| compound | system | method | remark | result |
|---|---|---|---|---|
| O-terminated TiN(111) (1 ML of O on the sites of the next N layer, with H on one third of the O atoms) | - | RPBE ΔSCF on r²SCAN+rVV10 geometries | its lab check passed, but had no case like this; an idealized termination; its calibration, in a metal, may not carry over | core-level Ti 2p3/2 binding energy (interior line, in the bulk, from the Fermi level, calibrated to one measured line) 454.75 eV |
| amorphous ZrO2 between TiN(001) electrodes with 5.2 more O per nm² | Ti atom (bonded to 3 O at 1.92 to 2.08 Å and 4 N at 2.24 to 2.37 Å; bonded to the added O; 0.6 Å outside the electrode's outer plane) at interstitial O (1.7 Å into the amorphous ZrO2 from the electrode's outer plane) in a stack | r²SCAN ΔSCF | atoms' shifts narrowly missed their lab check; one small model of the interface; includes a wider rearrangement of the stack; atoms move off their sites | core-level Ti 2p3/2 binding energy (from the Fermi level, calibrated to one measured line) 456.46 eV; core-level Ti 2p binding-energy shift (relative to the mean line inside the electrode without the defect) 1.38 eV |
| TiN(001)/amorphous HfO2/TiN(001) with an excess of 5.2 O atoms nm⁻² | Ti atom (bonded to 5 N at 1.93 to 2.12 Å; 2.4 Å from the defect's centre; 0.3 Å into the electrode from the electrode's outer plane) at an O vacancy (2.1 Å into the amorphous HfO2 from the electrode's outer plane) in a stack | PBEsol ΔSCF on r²SCAN geometries | atoms' shifts narrowly missed their lab check; one small model of the interface; the stack has a lower, rebuilt form | core-level Ti 2p3/2 binding energy (from the Fermi level, calibrated to one measured line) 455.72 eV; core-level Ti 2p binding-energy shift (relative to the mean line inside the electrode without the defect) 0.21 eV; initial-state part of the Ti 2p shift (relative to the mean line inside the electrode without the defect) 0.18 eV; final-state (screening) part of the Ti 2p shift (relative to the mean line inside the electrode without the defect) 0.03 eV |
| bare C54-TiSi2(001) | surface Ti atom (bonded to 8 Si, and to N of the adsorbate; 0.2 Å above the adsorbate-free surface's top heavy atom; one of 3 alike) beside reacted Ta(NMe2)5 (split into C8H24N4Ta (on Si and Ti) and C2H6N (on Ti)), coverage 0.64 per nm² | r²SCAN ΔSCF on r²SCAN+rVV10 geometries | its lab check passed, but had no case like this; the thin slab distorts; the surface is metastable, as it has a lower form; its calibration, in a metal, may not carry over; other products may be lower | core-level Ti 2p3/2 binding energy (from the Fermi level, calibrated to one measured line) 454.26 eV |
| a-Ta2O5 between two TiN(001) contacts | Ti atom (bonded to 5 N at 2.02 to 2.22 Å; in the electrode's outer plane) in a stack | LAK ΔSCF on r²SCAN geometries | atoms' shifts narrowly missed their lab check; one small model of the interface | core-level Ti 2p3/2 binding energy (from the Fermi level, calibrated to one measured line) 455.05 eV; core-level Ti 2p binding-energy shift (relative to the mean line inside the electrode) 0.06 eV |
| bare rutile TiO2(110) | surface Ti atom (bonded to 5 O; 1.4 Å below the surface's top heavy atom; one of 6 alike) | HSE06 ΔSCF on r²SCAN+rVV10 geometries | its calibration, in a metal, may not carry over; less sure, as electrons probably drifted into a level that the hole pulls down; less sure for a transition metal in a compound | core-level Ti 2p3/2 binding energy (from the vacuum level, calibrated to one measured line) 464.11 eV |
| orthorhombic Hf0.5Zr0.5O2 between TiN(111) electrodes with 5.6 more O per nm² | Ti atom (bonded to 1 O at 2.00 Å and 6 N at 2.12 to 2.23 Å; bonded to the added O; 2.5 Å into the electrode from the electrode's outer plane that the polarization points away from) at interstitial O (2.6 Å into the electrode from the electrode's outer plane that the polarization points towards) in a stack | r²SCAN ΔSCF | atoms' shifts narrowly missed their lab check; one small model of the interface; the oxide has a head-to-head domain wall | core-level Ti 2p3/2 binding energy (from the Fermi level, calibrated to one measured line) 455.57 eV; core-level Ti 2p binding-energy shift (relative to the mean line inside the electrode without the defect) 0.41 eV |